First-principles data

HSE06 run on N dangling bond (backed by three Ga) near the interface of Si3N4 on the polar faces of Al0.25Ga0.75N, 0.9 Å into the Al0.25Ga0.75N from interface 2, the N face, (000-1), of Al0.25Ga0.75N against Si3N4, total charge 0, reaction: N• + H2 → N-H + H (remark: one path at one site in one model; the released atom ends up bonded, not free; not checked against measurements) finished: apparent activation energy relative to the separated neutral dangling bond and gas-phase H2 = 0.84 eV, FS energy referenced to the separated reactants, neutral dangling bond and gas-phase H2 = -0.34 eV, total-energy change from separated reactants to separated products = -0.20 eV
LC-ωPBE run on near-interface Si dangling bond backed by three C, SiO2 on the polar faces of 4H-SiC, model 3, 0.6 Å into the 4H-SiC from interface 1, the Si face, (0001), of 4H-SiC against SiO2, total charge 0, reaction: Si• + H2 → Si-H + H (remark: one path at one site in one model; the released atom ends up bonded, not free; the same calculation in HSE06 missed its lab check) finished: apparent activation energy relative to the separated neutral dangling bond and gas-phase H2 = 0.91 eV, FS energy referenced to the separated reactants, neutral dangling bond and gas-phase H2 = -1.83 eV, total-energy change from separated reactants to separated products = 0.56 eV
LC-ωPBE run on threefold-coordinated As with a dangling bond (bonded to one Al, one Ga and one In) near the interface of Al2O3 on As-terminated (001) In0.5Ga0.5As, 1.1 Å into the In0.5Ga0.5As from interface 1, the upper As-terminated (001) face of In0.5Ga0.5As against Al2O3, total charge 0, reaction: As• + H2 → As-H + H (remark: one path at one site in one model; the released atom ends up bonded, not free; more than one step, with one saddle converged; not checked against measurements) finished: apparent activation energy relative to the separated neutral dangling bond and gas-phase H2 = 1.36 eV
RPBE run on an N dangling bond (backed by two Si) near the interface of Si3N4 on the polar faces of GaN, 1.8 Å into the amorphous Si3N4 from interface 2, the N face, (000-1), of GaN against Si3N4, total charge 0, reaction: among the atoms of N• + H2, a step that breaks N-H and N-H and forms N-H (remark: one path at one site in one model; a more direct path may be much lower; more than one step, with one saddle converged; not checked against measurements) finished: apparent activation energy relative to the separated neutral dangling bond and gas-phase H2 = 0.44 eV
r2SCAN+rVV10 run on an N dangling bond (backed by three Al) near the interface of Al2O3 on Al0.25Ga0.75N(0001), 1.1 Å into the Al0.25Ga0.75N from interface 2, the N face, (000-1), of Al0.25Ga0.75N against Al2O3, total charge 0, reaction: N• + H2 → N-H + H (remark: one path at one site in one model; the H2 is bound to the site; the released atom ends up bonded, not free; a doubtful saddle; no saddle lies above both ends; not checked against measurements) finished: apparent activation energy relative to the separated neutral dangling bond and gas-phase H2 = 0.39 eV
r2SCAN+rVV10 run on a Si dangling bond (backed by two O and one Si) near the interface of SiO2 on Si(111), 1.4 Å into the amorphous SiO2 from interface 1, total charge 0, reaction: Si• + H2 → Si-H + H (remark: one path at one site in one model; the released atom ends up bonded, not free; an end point may not be fully relaxed; more than one step, with one saddle converged; the same calculation in HSE06 missed its lab check) finished: apparent activation energy relative to the separated neutral dangling bond and gas-phase H2 = 0.50 eV
r2SCAN run on Si DB backed by three C atoms near the 4H-SiC(0001)/Al2O3 interface, 0.9 Å into the 4H-SiC from interface 1, the Si face, (0001), of 4H-SiC against Al2O3, total charge 0, reaction: Si• + H2 → Si-H + H (remark: one path at one site in one model; a doubtful saddle; no saddle lies above both ends; the H2 is bound to the site; the same calculation in HSE06 missed its lab check) finished: apparent activation energy relative to the separated neutral dangling bond and gas-phase H2 = 1.10 eV
HSE06 run on threefold-coordinated Ge with two Si and one Ge neighbours and an unpaired dangling bond, near SiO2 on relaxed Si0.5Ge0.5(001), 0.5 Å into the Si0.5Ge0.5 from interface 2, total charge 0, reaction: Ge• + H2 → Ge-H + H (remark: one path at one site in one model; the released atom ends up bonded, not free; this method missed its lab check) finished: apparent activation energy relative to the separated neutral dangling bond and gas-phase H2 = 1.07 eV, FS energy referenced to the separated reactants, neutral dangling bond and gas-phase H2 = 0.05 eV, total-energy change from separated reactants to separated products = 1.24 eV
r2SCAN run on a Ge dangling bond (backed by three Ge) near the interface of SiO2 on Ge(001), 1.1 Å into the Ge from interface 2, total charge 0, reaction: Ge• + H2 → Ge-H + H (remark: one path at one site in one model; a doubtful saddle; no saddle lies above both ends; not checked against measurements) finished: apparent activation energy relative to the separated neutral dangling bond and gas-phase H2 = 1.49 eV
HISS run on near-interface N dangling bond back-bonded to three Ga atoms in Al2SiO5/GaN(0001), 1.1 Å into the GaN from interface 2, the N face, (000-1), of GaN against Al2SiO5, total charge 0, reaction: N• + H2 → N-H + H (remark: one path at one site in one model; the released atom ends up bonded, not free; a doubtful saddle; no saddle lies above both ends; not checked against measurements) finished: apparent activation energy relative to the separated neutral dangling bond and gas-phase H2 = 0.68 eV
r2SCAN+rVV10 run on an N dangling bond (backed by three Ga) near the interface of SiO2 on the polar faces of GaN, 1.0 Å into the GaN from interface 2, the N face, (000-1), of GaN against SiO2, total charge 0, reaction: N• + H2 → N-H + H (remark: one path at one site in one model; not checked against measurements) finished: apparent activation energy relative to the separated neutral dangling bond and gas-phase H2 = 0.98 eV, total-energy change from separated reactants to separated products = 0.03 eV
RPBE run on a Ge dangling bond (backed by three Si) near the interface of SiO2 on relaxed Si0.75Ge0.25(001), 0.5 Å into the Si0.75Ge0.25 from interface 2, total charge 0, reaction: Ge• + H2 → Ge-H + H (remark: one path at one site in one model; a doubtful saddle; no saddle lies above both ends; the same calculation in HSE06 missed its lab check) finished: apparent activation energy relative to the separated neutral dangling bond and gas-phase H2 = 1.74 eV
HSE06 run on N dangling bond (backed by two Si) near the interface of Si3N4 on Si(001), 3.1 Å into the amorphous Si3N4 from interface 1, total charge 0, reaction: N• + H2 → N-H + H (remark: one path at one site in one model; not checked against measurements) finished: apparent activation energy relative to the separated neutral dangling bond and gas-phase H2 = 0.53 eV, total-energy change from separated reactants to separated products = -0.31 eV
LC-ωPBE run on dangling bond on a germanium atom with two Ge and one O nearest neighbors, in the vicinity of the Al2O3/Ge(001) interface, 0.3 Å into the Ge from interface 2, the lower (001) face of Ge against Al2O3, total charge 0, reaction: Ge• + H2 → Ge-H + H (remark: one path at one site in one model; the released atom ends up bonded, not free; an end point may not be fully relaxed; more than one step, with one saddle converged; not checked against measurements) finished: apparent activation energy relative to the separated neutral dangling bond and gas-phase H2 = 1.32 eV
HISS run on As dangling bond (backed by two Ga and one As) near the interface of Al2O3 on As-terminated GaAs(001), 1.2 Å into the GaAs from interface 1, the upper As-terminated (001) face of GaAs against Al2O3, total charge 0, reaction: As• + H2 → As-H + H (remark: one path at one site in one model; the dangling bond's spin starts on another atom; a route with other bond changes is lower; the released atom ends up bonded, not free; not checked against measurements) finished: apparent activation energy relative to the separated neutral dangling bond and gas-phase H2 = 0.48 eV
HSE06 run on Ge3≡Ge• dangling bond near the GeO2/Ge(001) interface, 1.5 Å into the Ge from interface 2, total charge 0, reaction: Ge• + H2 → Ge-H + H (remark: one path at one site in one model; the released atom ends up bonded, not free; not checked against measurements) finished: apparent activation energy relative to the separated neutral dangling bond and gas-phase H2 = 1.12 eV, FS energy referenced to the separated reactants, neutral dangling bond and gas-phase H2 = 1.01 eV, total-energy change from separated reactants to separated products = 1.45 eV